ωB97M-V/SMD//B3LYP-D4 gives the aqueous cleavage of the Si-C bond of Si(OSiH3)(OH)2-CH3 (a cluster model of a low-k organosilicate) by two HF (3 further explicit waters, etchant at 1 mol/L, its parts already together, associative path) (remark: this method missed its lab check) a Gibbs energy change ΔG for forming the prereaction complex from the separated reactants at 25 °C of 24.3 kJ/mol, a free energy of TS1 with respect to the isolated reactants at 25 °C (Si–F formation with 2 H transfers) of 74.2 kJ/mol, a ΔG of the adduct intermediate with respect to the separate reactants at 25 °C of 54.6 kJ/mol, a Gibbs free energy change from the separate reactants to transition state 2 (Si–C bond rupture with 2 H transfers) at 25 °C of 170.9 kJ/mol and a relative Gibbs energy of the post-reaction complex (25 °C, separated reactants as zero) of -85.5 kJ/mol.

optB88-vdW//rev-vdW-DF2 gives SiHCl3* → SiHCl2* + Cl* on the Si-terminated tetragonal MoSi2(112) surface with 4.0 N(CH3)2/nm² preadsorbed (cell cross-section 1.24 nm^2) (remark: the same calculation in rev-vdW-DF2 missed its lab check on clean surfaces' barriers; the barrier may be too low, as DFT didn't follow the whole path) a forward barrier E_a,fwd, referenced to the adsorbed reactant of 1.02 eV, a reverse barrier referenced to the products adsorbed separately of 1.49 eV and a transition-state energy referenced to the vapor-phase reactant of 0.58 eV.

TASK predicts that an O vacancy with 2 neighboring O replaced by 2 N, near the a-HfO2/a-SiO2 interface (a-HfO2 side of interface 1, d = 0.3 Å) (remark: one site in one model; involves a charge at which two N have bonded as N2 or its anion; the defect moves or rebonds away from this site; an unsure charge correction; the same calculation in HSE06 missed its lab check) has an E(+6/+5) − E_V, with E_V of amorphous HfO2 of 0.62 eV and an E(+5/+4) − E_V, with E_V of amorphous HfO2 of 1.19 eV.

HISS gives interstitial O near the interface of Hf0.5Zr0.5O2/SiO2 on Si(001) (0.7 Å into the amorphous SiO2 from interface 2, the first interface of SiO2 with Hf0.5Zr0.5O2, bonded to 1 Hf + 2 Zr at charge 0, bonded to 1 Hf + 2 Si at charge -2, Fermi level at the VBM of Si, against O2 molecules) (remark: one site in one model; the defect moves or rebonds away from this site; not checked against measurements) a formation energy of the 0 charge state of 1.28 eV.

PBEsol on HSE06 geometries gives a complex of a substitutional Ti impurity at the Al site and a substitutional S impurity at the N site in 2H-AlN (charge +1, spin 1/2, about Cs symmetry, nucleus: Ti with 4 N at 1.91 to 2.38 Å and 1 S at 2.36 Å, part of the defect and with the most spin) (remark: transition-metal guests' couplings missed their lab check; the orbital term is left out, and may be large) a ⁴⁷Ti anisotropic hyperfine coupling b (A∥ = a + 2b) of 12.3 MHz.

r2SCAN+rVV10 gives the short-circuited VN(111)/wz-ZnO(0001)/VN(111) heterostructure with each electrode terminated by its N plane (8 cation layers, mismatch taken up by straining the rock-salt VN, abrupt interfaces, no domain walls) (remark: not checked against measurements; an electrode reconstructed) a relative change in out-of-plane lattice spacing from bulk to film center at the same in-plane lattice of -0.3 %.

r2SCAN+rVV10//rev-vdW-DF2 gives Al(dmap)Cl2 adsorbed on Al/Cu-terminated η2-CuAl(001) (axes b < c < a) (dmap: 1-dimethylamino-2-propoxide) (remark: the same calculation in rev-vdW-DF2 missed its lab check on binding energies) a harmonic-oscillator adsorption free energy at 10 Pa, 200 °C of -0.76 eV, a harmonic-oscillator adsorption free energy at 10 Pa, 300 °C of -0.47 eV and a harmonic-oscillator adsorption free energy at 10 Pa, 400 °C of -0.18 eV.

LAK on r2SCAN geometries gives an O atom (bonded to 4 In; 3.80 Å from the defect) at an O vacancy (charge +2; the missing O was bonded to 2 In and 2 Ga; nearest metals Ga at 2.3 Å, Ga at 2.3 Å, In at 2.4 Å, In at 2.4 Å and In at 3.6 Å) in a-In-Ga-O (cation ratio In:Ga = 2:1) (remark: such values missed their lab check; a learned potential made the glass; the sign means little, as η is near 1) a C_Q (e²qQ/h) of ¹⁷O of 1.81 MHz.

r2SCAN ΔSCF on r2SCAN+rVV10 geometries gives a Si atom (bonded to N and 3 C) of intact adsorbed SiMe3(NMe2) on clean hexagonal La2O3(0001) (areal coverage of 0.83 per square nanometer) (remark: not checked against measurements; a little less sure, as it converged slowly) a Si 2p3/2 binding energy shift with respect to Si bound to one N and 3 C in gaseous (dimethylamino)trimethylsilane of -0.28 eV and a final-state component of the Si 2p3/2 core-level shift (CLS) vs. Si bonded to N and 3 C in gas-phase Me3SiNMe2 of -0.96 eV.

ωB97X-D3(BJ) gives the protonolysis reaction Pt(CH3)2(CO)2(g) + N2H4(g) → Pt(NH2NH)(CH3)(CO)2(g) + CH4(g) an internuclear separation of the reacting Pt–C bond in the first reactant of 2.09 angstrom, a Mayer's bond order for the reacting platinum-carbon bond in the first-listed reactant of 0.88, a Pt partial charge in the first reactant (Hirshfeld scheme) of 0.27 e, a H–N interatomic distance for the bond undergoing reaction in the second reactant of 1.02 angstrom and a Mayer's bond order for the reacting hydrogen-nitrogen bond in the second-listed reactant of 0.99.

r²SCAN predicts that hexagonal InN (P63mc) in which S substitutes for 2.78% of the N (dopant concentration 8.9×10²⁰ cm⁻³) (non-SOC calculation, ordered array of neutral impurities, host at its undoped r2SCAN lattice constants) (remark: the same calculation in HSE06 missed its lab check) has an upward shift of the absorption onset energy (pristine host, same electron density, uniform neutralising background) of 1.728 eV, a conductivity effective mass of the undoped host with an equal electron concentration in jellium of 0.427 m₀ and a bare free-carrier plasmon energy of the impurity-free host with the same number of added electrons in jellium of 1.70 eV.

r2SCAN ΔSCF on r2SCAN+rVV10 geometries gives a surface Al atom (bonded to 8 Al, and to C of the adsorbate; 0.2 Å above the adsorbate-free surface's top heavy atom) beside intact adsorbed HCOOH on adsorbate-free Al(111) (areal coverage of 0.91 per square nanometer) (remark: its lab check passed, but had no case like this) an Al 2p3/2 binding energy (referenced to the Fermi level, calibrated to one measured line) of 72.59 eV, an Al 2p3/2 relative binding energy (substrate line set to zero) of -0.06 eV, an Al 2p3/2 CLS in the initial-state approximation, relative to the substrate peak of -0.14 eV and a final-state relaxation term in BE(Al 2p3/2) − BE(substrate Al 2p3/2) of 0.08 eV.

a mean-field microkinetic model on optB88-vdW//rev-vdW-DF2 (worse than guessing on published processes) predicts that thermal ALD of Ir on Ir(211) from Ir(hfac)(CO)2, then O2 (doses: 10 Pa for 2 s then 100 Pa for 10 s, with 5 s purges, hfac: hexafluoroacetylacetonate) (remark: this model missed its lab check; every site acts as a step edge in the model; the precursor already loosens a ligand as it lands; the model has no sink for the precursor's carbon, so any that stays limits growth; crowding rests on a rough rule; no growth of Ir, with solid IrO2 favoured; that may be false, as this functional puts deposition too far uphill) has a net Ir deposition per ALD cycle at 100 °C of -0.017 atoms/nm², a net Ir deposition per ALD cycle at 200 °C of 0.00 atoms/nm² and a net Ir deposition per ALD cycle at 300 °C of -0.0077 atoms/nm².

PBE0-D3(BJ)/SMD//B3LYP-D4 with no outer waters predicts that the aqueous conversion of [Pb(C2H7O7P2)(H2O)4]⁺ (distorted pentagonal pyramidal, singlet, ligand bound by 2 phosphoryl O, protonated at alcohol O and phosphoryl O ×3) to [Pb(C2H7O7P2)(H2O)2]⁺ (seesaw, singlet, ligand bound by 2 phosphoryl O, protonated at alcohol O and phosphoryl O ×3) (balanced by liquid water; ligand, in any protonation state: 1-hydroxyethane-1,1-diphosphonate) (remark: not checked against measurements) has a standard Gibbs energy change at 25 °C of -10.7 kJ/mol.

binary-encounter-Bethe (BEB) theory on G0W0 levels//ωB97X-D3(BJ) predicts that gaseous TaS (name: tantalum monosulfide) (remark: not checked against measurements; a ground state's spin is unsure) has a total ionization cross section at an incident electron energy of 8 eV of 0.145 Å², a total ionization cross section at an incident electron energy of 10 eV of 1.04 Å², a total ionization cross section at an incident electron energy of 12 eV of 2.53 Å², a total ionization cross section at an incident electron energy of 15 eV of 4.70 Å², a total ionization cross section at an incident electron energy of 20 eV of 7.19 Å² and a total ionization cross section at an incident electron energy of 30 eV of 9.79 Å².

TASK gives an O vacancy with added OH near the interface of SiO2 on Si(001) (model 2) (d_int = 0.8 Å (in Si, from interface #1)) (remark: one site in one model; a lower structure may be missing; the same calculation in HSE06 missed its lab check) a +1/-1 trap level above the silicon valence band edge of 0.74 eV.

r²SCAN predicts that a complex of a substitutional W impurity at the Hf site and a substitutional Lu impurity at the Hf site in monoclinic HfO2 (global-minimum configuration found for each charge state) (remark: the supercell may bias an open shell's anisotropy; not checked against measurements) has a dE_f/dε for biaxial strain in the (001) plane, tension positive, q = 0 of 0 meV/% and a ∂E_form/∂ε for [100] uniaxial loading with free lateral relaxation, tensile strain positive, charge 0 of -3 meV/%.

LAK on r2SCAN geometries gives an O atom (bonded to 3 Ga; to 2 Ga and 1 Zn without the defect; 2.23 Å from the defect) at an O vacancy holding two H (charge 0; as two H on metals; the missing O was bonded to 3 Ga; nearest metals Ga at 1.7 Å, Ga at 1.9 Å, Ga at 2.1 Å, Zn at 2.9 Å and Ga at 3.0 Å) in a-Ga-Zn-O (cation ratio Ga:Zn = 5:1) (remark: such values missed their lab check; a learned potential made the glass) a C_Q (e²qQ/h) of ¹⁷O of 5.89 MHz.

DD-RSH-CAM + a hydrogenic model with r2SCAN's band mass gives a substitutional B impurity at the Sb site in ordered Ga0.5Al0.5Sb (P-4m2, No. 115) (alloy with ordered site occupancies) (remark: spin-orbit coupling matters here, and is left out) an ε(0/1-) − E_v of 0.02 eV, an E_c − ε(0/1-) of 1.14 eV, an ε(1-/2-) − E_v of 0.09 eV and an E_c − ε(1-/2-) of 1.07 eV.

CCSD(T)//ωB97X-D3(BJ) predicts that the dissociative attachment process e + AlH(NiPr2) → H⁻ + Al(NiPr2) in the gas phase (remark: not checked against measurements) has a minimum energy thermochemically required for the reaction at 0 K of 1.02 eV.

rev-vdW-DF2//r2SCAN+rVV10 predicts that the ligand transfer F* + AlCl(CH3)2 → CH3* + AlFCl(CH3), which hands CH3 to the added Zr atom (originally bonded to 6 F) on β-ZrF4(100) with one added ZrF4 unit (1.54 nm² cell) (remark: r2SCAN+rVV10 missed its lab check on barriers; a higher saddle may lie on the way; a lower path may exist; a surface atom is also pulled from its site; the product has a lower form) has a highest overall barrier between any state and a later state, with the desorption step counted of 2.48 eV.

rev-vdW-DF2 on r2SCAN+rVV10 geometries gives the reaction Si-O + HCl → Si-Cl + H-O of one molecule with one Si-O bond in amorphous SiO2 of low density (at one 1.62 Å bond picked for a low transition state, with the attacked Si bonded to 4 O, and the leaving O to 2 Si at an angle of 123° to the bond) (remark: barely checked against measurements; the glass is a bond-switching model; probably about 0.2 eV too low, to judge by coupled cluster on molecules; the attacked bond doesn't fully break) a transition state energy E_TS (referenced to the free gas and pristine glass) of 0.55 eV and an energy barrier relative to the most stable pre-reaction complex at the bond of 0.89 eV.

HSE06 + one-dimensional multiphonon theory predicts that Ti on Zr's site in monoclinic ZrO2 (P21/c) (net spin 0 μB at charge 0 and 1 μB at charge -1) (remark: near or past the s-wave limit, so it only shows fast capture; depends on where the coupling is taken; such values missed their lab check badly, and real capture can be far faster) has a direct multiphonon electron capture cross-section at 300 K, charge state 0 of 1.7e-14 cm², a direct multiphonon electron capture cross-section at 150 K, charge state 0 of 2e-14 cm², a direct multiphonon electron capture cross-section at 450 K, charge state 0 of 1.7e-14 cm², a direct multiphonon electron capture coefficient at 300 K for the defect in charge state 0 of 1.1e-07 cm³/s and an apparent activation energy for thermally activated electron capture, from σ_n(T) near 300 K, capture at charge 0 of 0.00 eV.

r2SCAN on r2SCAN+rVV10 geometries predicts that the reaction Al-O + H2 → Al-H + H-O of one molecule with one Al-O bond in amorphous LaAlO3 (at one 1.71 Å bond picked for a low product, with the attacked Al bonded to 4 O, and the leaving O to 1 Al and 2 La at angles of 128° and 130° to the bond) (remark: the same calculation in r2SCAN+rVV10 missed its lab check on reaction energies; a learned potential made the glass; other bonds change too; the search is unsure in glasses with a metal; the molecule splits at another bond first; the attacked bond doesn't fully break) has an energy of the product minus that of the free molecule plus the empty glass of 0.08 eV.

ωB97M-V//ωB97X-D3(BJ) predicts that gaseous CoCp(thf)⁺ (cation of: (cyclopentadienyl)(tetrahydrofuran)cobalt) has a spin multiplicity of the ground state of 4.

HSE gives a complex of a substitutional Ge impurity at the Ga site and a substitutional Fe impurity at the Ga site in β-Ga2O3 (C2/m, No. 12) (charge +1, spin 5/2, on the Ga site with 4 O at a mean 1.84 Å and the Ga site with 6 O at a mean 2.00 Å, about C1 symmetry, nucleus: O with 3 Ga at 1.85 to 2.09 Å and 1 Fe at 2.10 Å, 2.1 Å from the atom with the most spin) a principal component of A(¹⁷O) with the smallest absolute value of -7.00 MHz, a ¹⁷O HFC principal value A_ii (second largest in magnitude) of -7.12 MHz, a ¹⁷O HFC principal value A_ii (greatest in magnitude) of -14.9 MHz and a core-polarisation term of the isotropic ¹⁷O HFCC of 1.89 MHz.

rev-vdW-DF2 gives an ordered monolayer of the silanetriol C11H27NO3Si (O-H* + R-Si(OH)3 → O-Si(OH)2R* + H2O, R = 11-aminoundecyl) on 4H-SiC(0001), with one OH on each top Si atom (4.07 molecules per nm², 1 per cell) (remark: this kind of calculation missed its lab check; on the hexagonally stacked one of this polytype's two terraces; such changes were mostly too negative; the silanes aren't cross-linked; the uncoated slab has two close forms, which differ in work function) a coating-induced work function change Δφ from the vacuum level shift under flat-band conditions of -0.26 eV.

optB86b-vdW on r2SCAN geometries predicts that Ru diffusing by the vacancy mechanism in TiAl3 (I4/mmm, No. 139) (starting from Ru_Al + V_Al, lowest-energy pair with Ru moved to the Ti site) (remark: not checked against measurements; the host rearranges differently round the pair and the lone vacancy) has a solute–vacancy binding enthalpy at 0 K (positive when the pair is bound) of 0.83 eV.

rev-vdW-DF2 gives the dissociation of adsorbed cyclo[C(CH)CHCHCHCH] into adsorbed cyclo[C(C)CHCHCHCH] and adsorbed H on the Si-terminated (210) surface of HfSi (cell axes ordered b < c < a) a C-H bond length in the transition state (breaking bond) of 1.67 angstrom, a rigid-slab imaginary frequency at the first-order saddle point, given as a positive number of 1128 cm⁻¹, a net adsorbate charge at the transition state from Bader analysis of -1.84 e and a ZPVE correction to the forward barrier height of -0.14 eV.

harmonic transition-state theory on r2SCAN+rVV10//rev-vdW-DF2 predicts that the reaction MoO2I2* + Al* → MoO2I* + AlI* on the Mo(111) surface (remark: the same calculation in rev-vdW-DF2 missed its lab check on barriers; a pose with a barely broken bond is lower; the barrier may be far too high, as the path may not begin at the reactant's lowest pose) has a 300 °C reverse rate constant per site at unit coverages, log10(k/s⁻¹) of 8.0.

ωB97X-D3(BJ) gives the transition state of the gas-phase ligand exchange BH2Br + SiH4 → BH3 + SiH3Br (singlet path) a length of the forming Si–Br bond of 2.46 angstrom and a Mayer bond order of the developing silicon–bromine bond of 0.66.

r2SCAN-D4/SMD//B3LYP-D4 predicts that OH⁻ attack on a SiF3-NHSi(CH3)3 cluster representing SiCN with Si–N bond rupture in aqueous medium (explicit solvation by 3 further H2O, 1 mol dm⁻³ etchant, by an associative mechanism) (remark: this method missed its lab check; another path, with a much lower barrier, may be taken instead; ωB97M-V's Si-N barriers are far below those from measured etch rates) has a ΔG‡ at 25 °C (maximum rise in G from the reactants or any prior minimum) of 39.6 kJ/mol and a lg(k/s⁻¹) per bond from Eyring theory at 25 °C and c(etchant) = 1 mol/L of 5.9.